{"formula": "HgCdSeS", "sg": "I2_12_12_1", "xc": "G0W0 with spin-orbit coupling", "calculated band gap [eV]": 0.76}
{"formula": "Heusler Rh2MnGe", "sg": "Fm-3m", "observed": "saturation moment per atom 1.07 μB (L21, spontaneous magnetisation at 4.2 or 5 K)", "xc": "r2SCAN", "maximum magnetic moment on an individual atom [Bohr magnetons]": 3.87, "net magnetization [T]": 1.06, "absolute value of the spin polarization at EF [%]": 83, "E(lowest non-FM order) − E(FM) [meV per magnetic atom]": 145}
{"formula": "Fe3Co7", "sg": "C2/m", "case": "(510) slab", "xc": "r2SCAN", "surface energy γ [J/m^2]": 2.52}
{"formula": "trivanadium heptaoxide (V3O7)", "sg": "I4/mmm", "xc": "r2SCAN", "elastic shear modulus [GPa]": 69, "E-modulus [GPa]": 182}
{"formula": "Ca3ZnO4", "sg": "Cm", "xc": "HSE06", "magnetization M [Bohr magnetons per atom]": 0.00}
{"formula": "Ho2Ni2Sn", "sg": "P4/mbm", "xc": "r2SCAN", "volume [Å^3/atom]": 19.2}
{"formula": "Mg4Te3S", "sg": "P-4m2", "case": "temperature: 300, mass of: S, mass: 79.0", "xc": "Boltzmann equation in r²SCAN+rVV10, with S's mass set to 79", "wave-like tunneling fraction of the lattice thermal conductivity at room temperature from the Boltzmann transport equation in r2SCAN with the mass of one element altered [%]": 0.72, "Γ_4ph/Γ_total of heat-carrying phonons at room temperature (r2SCAN, BTE, mass of one element changed) [%]": 15.3, "phonon mean free path at 50% cumulative lattice thermal conductivity at room temperature (BTE, r2SCAN, one element's mass changed) [nm]": 79.3, "κph,a (300 K, r2SCAN BTE, modified mass for one atomic species) [W m⁻¹ K⁻¹]": 9.61, "κL along b at room temperature (r2SCAN, phonon BTE, modified mass for one element) [W m⁻¹ K⁻¹]": 9.61, "c-axis lattice thermal conductivity at room temperature from the Boltzmann transport equation in r2SCAN with the atomic mass of one element altered [W m⁻¹ K⁻¹]": 7.05}
{"formula": "RbY(TeO3)2", "sg": "Pnma", "case": "(100) slab", "xc": "r2SCAN", "surface energy γ [J/m^2]": 0.42}
{"formula": "BaZnO2", "sg": "P3121", "xc": "full matrix elements in PBEsol, on HSE06's bands", "μe from full e–ph matrix elements [cm²/Vs]": 64}
{"formula": "chalcopyrite cadmium silicon diarsenide", "sg": "I-42d", "xc": "HSE06", "magnetization M [Bohr magnetons per atom]": 0.00}
{"formula": "VSbO5", "sg": "C2/c", "xc": "r²SCAN+U", "electronic dielectric constant": 3.95, "lowest zone-centre optical mode frequency [cm-1]": 77, "frequency of the highest optical mode at the Γ point (LO–TO splitting included) [cm-1]": 1006}
{"formula": "AuScS2", "sg": "R-3m", "xc": "AMSET (on r²SCAN's bands)", "μe in the photodiode [cm²/Vs]": 49.6, "μp in the photodiode [cm²/Vs]": 116.2}
{"formula": "RaB6", "sg": "Pm-3m", "xc": "r2SCAN", "lattice contribution to the thermal conductivity at room temperature, maximized over direction (Boltzmann equation, r2SCAN functional) [W m⁻¹ K⁻¹]": 46.64, "lattice thermal conductivity enhancement on isotopic purification at room temperature (r2SCAN) [%]": 11.1}
{"formula": "Sc2IrGa", "sg": "Fm-3m", "case": "(331) slab", "xc": "r2SCAN", "vacuum work function [eV]": 3.67}
{"formula": "Pd4BiAs3", "sg": "Imm2", "xc": "r²SCAN+rVV10", "K0 [GPa]": 129}
{"formula": "Bi2FeGaO6", "sg": "R3", "xc": "r²SCAN+U", "volume [Å^3/atom]": 12.4}
{"formula": "spinel manganous ferrite", "case": "temperature: 300", "xc": "HSE06", "remark": "without scattering by spins", "largest principal value of the lattice thermal conductivity tensor at room temperature (HSE06, phonon BTE) [W m⁻¹ K⁻¹]": 14.86, "orientation-averaged phonon thermal conductivity at room temperature excluding phonon-isotope scattering (BTE with the HSE06 hybrid functional) [W m⁻¹ K⁻¹]": 14.88, "lattice thermal conductivity along the a axis at room temperature from the Boltzmann transport equation with HSE06 [W m⁻¹ K⁻¹]": 14.86, "HSE06-BTE κl ∥ b at room temperature [W m⁻¹ K⁻¹]": 14.86, "lattice thermal conductivity along the c axis at room temperature (BTE, HSE06) [W m⁻¹ K⁻¹]": 14.86}
{"formula": "strontianite (strontium carbonate)", "observed": "formation enthalpy -1218.7 kJ/mol, or -2.5262 eV/atom (strontianite, 298 K)", "xc": "r2SCAN", "E_f [eV per atom]": -2.46}
{"formula": "Cu3Ta2O8", "sg": "P-1", "xc": "Boltzmann equation in the hybrid HSE06", "ratio of coherences' conductivity κC to total lattice thermal conductivity at room temperature (Boltzmann equation, HSE06) [%]": 5.41, "mean relative phonon linewidth at room temperature (HSE06) [%]": 2.1}
{"formula": "TiCrAs2", "sg": "Pmma", "case": "(001) slab", "xc": "r2SCAN", "surface energy γ [J/m^2]": 1.13}
{"formula": "NaMg4Sn2", "sg": "P42/mnm", "case": "(221) surface", "xc": "r2SCAN", "vacuum work function [eV]": 4.01}
{"formula": "wolframite-type scandium orthoniobate", "case": "gap: G0W0, wavelength: 193, period: 100, width: 30, height: 150", "xc": "r²SCAN with the gap of G₀W₀@r²SCAN, with independent particles", "thin-film refractive index (n) at λ = 193 nm": 3.11, "k (film, λ = 193 nm)": 1.01}
{"formula": "Ge2TeS", "sg": "R-3m", "case": "(10-14) slab", "xc": "r2SCAN", "surface energy γ [J/m^2]": 0.04}
{"formula": "Ga2AlN3", "sg": "Cmc21", "xc": "r2SCAN", "high-frequency dielectric constant ε∞ (r2SCAN)": 4.95}